First-principles data

a-InGaZnO₄ (cooling rate 3 K/ps), O atom (bonded to 2 In and 1 Ga; 3.22 Å from the defect) at an O vacancy (charge 0; the missing O was bonded to 2 In and 1 Zn; nearest metals Zn at 1.6 Å, In at 1.9 Å, In at 1.9 Å, Ga at 3.3 Å and Zn at 3.6 Å) | LAK on r2SCAN geometries (remark: such values missed their lab check; a learned potential made the glass) | quadrupole coupling C_Q of ¹⁷O: 5.30 MHz